Calculated properties

Task: estimate the scalar-relativistic CCSD(T) result for an isolated neutral P–Ge atom pair (CM-frame energies, classical scattering off the repulsive wall of the lowest electronic state found) (remark: not checked against measurements).
Answer: σMT(E = 100 eV) 3.27 Å², σMT(E = 300 eV) 1.89 Å², σMT(E = 1000 eV) 0.976 Å² and σMT(E = 3000 eV) 0.456 Å²

Task: estimate the harmonic transition-state theory on r2SCAN+rVV10//rev-vdW-DF2 result for C2H4* + O* → CH2CH* + OH* on Ir(211) (remark: the same calculation in rev-vdW-DF2 missed its lab check on barriers).
Answer: log10 k_fwd (s⁻¹ per site, unit coverages) at 200 °C -4.0, log10 k_fwd (s⁻¹ per site, unit coverages) at 300 °C -0.9, log10 k_fwd (s⁻¹ per site, unit coverages) at 400 °C 1.2 and log10 of the reverse rate constant in s⁻¹ at 300 °C, per site at unit coverages -2.4

Task: estimate the RPBE on r2SCAN+rVV10 geometries result for a short-circuited CoAl/BaTiO3/CoAl (001) heterostructure with Co-terminated CoAl and with BaTiO3 in the tetragonal P4mm phase (thickness 17 cation planes, terminated by BaO, CoAl in the CsCl structure strained to match the ferroelectric, abrupt junctions, single-domain state) (remark: not checked against measurements; sensitive to spin; carriers spilled into the film in r2SCAN+rVV10, so barriers and fields reflect a pinned band edge, not the interface).
Answer: Ez in the film (+z along the out-of-plane polarization) -2.0 MV/cm

Task: estimate the LAK on r2SCAN geometries result for an O atom (bonded to 3 In and 1 Zn at 1.88 to 2.45 Å) in amorphous indium gallium zinc oxide with an atomic ratio of In:Ga:Zn = 4:2:3 (non-defective cell, melt-quench realization 4) (remark: such values missed their lab check; a learned potential made the glass; the sign means little, as η is near 1).
Answer: electric quadrupole coupling constant C_Q of the O-17 nucleus -3.09 MHz

Task: estimate the ωB97M-V//ωB97X-D3(BJ) result for gas-phase OH elimination from ZrF3(OH)⁻ yielding ZrF3⁻ (remark: not checked against measurements).
Answer: dissociation energy at 0 K 4.71 eV

Task: estimate the ωB97X-D3(BJ) result for the gas-phase abstraction WCl6 + SiCl3 → WCl5 + SiCl4.
Answer: reaction entropy change ΔS at 298 K and a pressure of 1 bar 2.8 J/(mol K) and zero-point energy correction to the reaction enthalpy 2.0 kJ/mol

Task: estimate the PBEsol ΔSCF on r2SCAN+rVV10 geometries result for an O atom (bonded to C, and to Al of the surface) of intact adsorbed acetic acid on AlN(10-10) (clean surface) (coverage = 1.08/nm2) (remark: not checked against measurements; at best metastable, as a reacted form is lower).
Answer: EB(O 1s) − EB(O 1s, O bonded to C in AcOH gas) -2.86 eV

Q: What does scalar-relativistic Hartree-Fock give for an isolated neutral Mo–Pb atom pair (CM-frame energies, classical scattering off the repulsive wall of the lowest electronic state found) (remark: not checked against measurements)?
A: The σMT(E = 100 eV) is 5.94 Å², the σMT(E = 300 eV) is 3.71 Å², the σMT(E = 1000 eV) is 2.10 Å² and the σMT(E = 3000 eV) is 1.17 Å².

Q: What does hybrid DFT (HSE06) give for Mg on Si's site in alpha-quartz SiO2 (space group P3221) (net spin 1 μB at charge +1 and 0 μB at charge 0) (remark: it has rearranged away from the named sites; the same atoms are lower as another defect; such barriers missed their lab check, and real ones can be far lower)?
A: The Eb,p (classical, CC diagram, q = 0 before capture) is 0.00 eV and the Marcus activation energy for hole capture by the defect in charge state 0 is 0.01 eV.

Q: What does PBEsol ΔSCF on HSE06 geometries give for the mean line of the regular O atoms inside the amorphous SiO2 in a stack of Si(001)–SiO2 interface model 2 (remark: one small model of the interface)?
A: The depth of the O 1s core level below the Si valence band maximum, calibrated using one measured XPS peak is 532.74 eV.

Q: What does DFT (r2SCAN) give for thallium-doped SiGe (F-43m) with a dopant concentration of 3.7×10²⁰ atoms/cm³ (1.56% of the germanium replaced) (ordered alloy, neutral dopants in a periodic supercell, undoped r2SCAN lattice parameters, without SOC) (remark: not checked against measurements)?
A: The doping-induced valence band edge shift (aligned at the host cores) is 0.132 eV, the fraction of spectral weight preserved at the valence band edge is 84 %, the atom-projected weight of Tl at the valence band edge EV is 5.7 %, the shift of the conduction band minimum on doping, referenced to the host atomic cores is 0.027 eV, the retained spectral weight at the conduction band minimum (CBM) is 99 % and the projection of the CBM state onto Tl is 0.6 %.

Task: estimate the ωB97M-V//ωB97X-D3(BJ) result for dissociative electron attachment to gas-phase GeCl2Br2 yielding GeClBr2⁻ + Cl (remark: not checked against measurements).
Answer: 0 K thermochemical threshold energy -0.19 eV